First-principles data

Task: estimate the EAM (force field) result for Co5Pd3 (R3m) (at 10 GPa).
Answer: average volume per atom 12 Å³/atom

Task: estimate the SevenNet-l3i5 (machine-learned potential) result for Mn3Co4Sn (P4/mmm).
Answer: average volume per atom 13 Å³/atom